Calculated properties

At the CCSD(T)//ωB97X-D3(BJ) level, the gas-phase ion-pair formation e⁻ + ScH(iPr)2 → Sc(iPr)2⁺ (rearranged) + H⁻ + e⁻ (remark: not checked against measurements) shows a thermochemical threshold at 0 K of 7.43 eV.